DFT results

Within RPBE, the (100) facet of BiCuSeO (P4/nmm, tetragonal) (t_film = 5.9 Å) is found to have a work function of 3.83 eV.

The (110) facet of CoNiCu₂ (Pmmm, orthorhombic) (t_film = 8.1 Å) was studied in r2SCAN, where its work function equals 4.90 eV.

The (112̄0) facet of CoNiSi₄ (R3̄m, rhombohedral) (t_film = 7.6 Å) was studied in PBEsol, where its work function equals 5.03 eV.

Within PBE, a (001) film of CdO (about 12 Å thick, with Fe for the outermost Cd) is found to have a work function of 4.03 eV.

Within PBE, the (001) facet of IrPd₂NiGe₂ (P4̄m2, tetragonal) (t_film = 19.3 Å) is found to have a work function of 4.67 eV.

Within PBE, the (001) facet of Hg₂As₃I (C2/c, monoclinic) (t_film = 12.5 Å) is found to have a work function of 4.41 eV.

Within r²SCAN+rVV10, the (111) facet of Ir₂P (Fm3̄m, cubic) (t_film = 9.7 Å) is found to have a work function of 5.09 eV.

The (110) surface of ZrGeSi (F222) (8.9 Å film) was studied in PBE, where its work function equals 3.94 eV.

Within PBE, the (001) facet of AuInSn (C2/m, monoclinic) (t_film = 5.8 Å) is found to have a work function of 4.04 eV.

Within r2SCAN, a (100) surface slab of AlCu (ca. 9 Å thick, outermost aluminum exchanged for titanium) is found to have a work function of 3.67 eV.

Within PBEsol, the (001) facet of TeSe (P4/mmm, tetragonal) (t_film = 9.4 Å) is found to have a work function of 4.39 eV.

A 2D sheet of NbWS₄ (Cm, monoclinic) (1L nanosheet) was studied in LDA, where its work function equals 6.17 eV.

The (101̄1) facet of hcp Rh (t_film = 10.4 Å) was studied in PBE, where its work function equals 5.07 eV. As measured, Rh (Fm-3m) has a work function of 4.65 eV (mean of literature values, surface cleanliness less certain).

Within LDA, the (110) surface of CoAgCu (I4mm) (9.2 Å film) is found to have a work function of 4.90 eV.

Within rev-vdW-DF2, a 2D sheet of Cr₂MoS₆ (C2/m, monoclinic) (1L nanosheet) is found to have a work function of 5.67 eV.

The (100) facet of LaCu₂Ge₂ (I4/mmm, tetragonal) (t_film = 8.5 Å) was studied in r²SCAN+rVV10, where its work function equals 4.05 eV.